ZnGa2S4(100)/orthorhombic BiVO4(010) interface by r2SCAN+rVV10 → W_sep 0.25 J m⁻², closest atomic contact across the interface 1.91 Å, interface dipole Δ 0.95 eV
NbPd3(101)/GeAsSe(001) interface by r2SCAN+rVV10 (remark: this method failed a lab check: work of separation) → W_sep 2.46 J m⁻²